Simulation summary

With rev-vdW-DF2, we obtain for the reaction Ru(dmbd)(CO)3* → Ru(CO)3* + dmbd* on Al-terminated RuAl(100) precovered with 1.9 CH3CH(CH2)CH3 per nm² (1.61 nm² cell, dmbd: 2,3-dimethylbutadiene) (remark: DFT didn't follow the whole path) a Ru-C separation at the saddle point for the dissociating bond of 2.20 angstrom, a ν_imag of the transition state (magnitude, slab frozen) of 98 1/cm, a net charge on the adsorbate at the saddle point (Bader partitioning) of -1.89 e and a ΔZPE‡ (forward) of -0.05 eV.
With rev-vdW-DF2, we obtain for the reaction Ru(CH2CHCHCH2)(PhEt)* → Ru(CH2CHCHCH2)* + PhEt* on Ru(0001) precovered with 7.5 CO per nm² (1.59 nm² cell, PhEt: ethylbenzene) a Ru-C separation at the saddle point for the dissociating bond of 2.57 angstrom, a ν_imag of the transition state (magnitude, slab frozen) of 98 1/cm, a net charge on the adsorbate at the saddle point (Bader partitioning) of 0.61 e and a ΔZPE‡ (forward) of 0.01 eV.